First-principles data

When an O atom (bonded to 3 In and 1 Zn at 2.09 to 2.16 Å) in InGaZnO4 (amorphous, low density, 5.53 g/cm³) (defect-free, melt-quenched sample 3) is calculated with LAK on r²SCAN geometries (remark: such values missed their lab check; a learned potential made the glass), the C_Q (e²qQ/h) of ¹⁷O is -2.66 MHz. When dissociation of adsorbed cyclo[C(CH2CH3)CH2CH2CH2CHCH] into cyclo[C(CH2CH3)CH2CH2CHCHCH]* and H* on Ru(10-15) is calculated with rev-vdW-DF2, the breaking C-H bond distance at the TS is 1.49 Å, the magnitude of the TS imaginary frequency with the slab atoms held fixed is 775 cm⁻¹, the total net Bader charge of the adsorbed species in the TS geometry is -0.23 e and the ZPE difference between transition state and initial state is -0.12 eV. We ran HSE06-D3(BJ)//r²SCAN+rVV10 with a CCSD(T) cluster correction on the etch step (*O)3Si(OH) + H2O(g) + H2O(g) → (*O)2Si(OH)2 + *OH + H2O(g) (H2O breaking the Si-O back bond, with a second H2O as the proton's relay) on amorphous SiO2 with 4.1 OH per nm² (at the Si that starts bonded to O at 1.60, O at 1.63, O at 1.64 and O at 1.64 Å, whose 1.64 Å bond breaks, 1.45 nm² cell) (remark: r2SCAN+rVV10 missed its lab check on barriers; a higher saddle may lie on the way; one patch of a glass that a learned potential made; one site of one small amorphous model; the surface is metastable, as it has a lower form) and found that its E_act (adsorbed reactants → TS) is 1.68 eV, its E_TS (relative to separated reactants) is 0.39 eV and its reverse activation energy relative to the adsorbed products is 1.16 eV. We ran hybrid DFT (HSE06) on Se on O's site in monoclinic HfO2 (P21/c) (on the O site with 3 Hf neighbours at a mean 2.08 Å, net spin 0 μB at charge +4 and 1 μB at charge +3, in a metastable form at charge +4) (remark: it has rearranged away from the named sites; one charge is never the lowest (negative U)) and found that its transition level (3+/4+) above E_v is 1.82 eV and its transition level (3+/4+) below E_c is 3.90 eV.